- CsHO (space group Cmc21), +1.5% biaxial strain in the (001) plane: evGW0@r2SCAN theoretical minimum direct energy gap 6.431 eV
- MgSrAsI (space group R-3m): HISS theoretical minimum direct energy gap 3.284 eV